Simulation summary

| Crystal | System | Theory | Remark | Result |
|---|---|---|---|---|
| grain boundary diffusion of Ru along the Σ5 (310)[001] symmetric tilt grain boundary in fcc Cu | - | PBEsol | the same calculation in r2SCAN missed its lab check | migration energy of the Ru–vacancy pair on Cu sites along [001] 0.99 eV; migration energy of the Ru–vacancy pair on Cu sites along [13̄0] 1.25 eV; migration energy of the Ru interstitial or interstitialcy along [001] 1.04 eV |
| Ru diffusion along the coincidence interface of Cu(111) with two sheets of graphene | matched at 12:13 surface cells, rotated by 16.1°, graphene strained by -1.5% and -1.5% | RPBE+D4 | the same calculation in r2SCAN missed its lab check; an idealized interface | migration energy of the Ru–vacancy pair on Cu sites along [1̄01] 1.21 eV; migration energy of the Ru–vacancy pair on Cu sites along [12̄1] 1.21 eV |